Calculated properties

We ran DFT (r2SCAN) on neutral antisite Zr on the Nb sublattice (ZrNb) in Nb2PZr (space group Cmcm) (24-atom supercell) and found that its average DOS within approximately ±0.4 eV of the Fermi level is 0.527 states/eV per atom.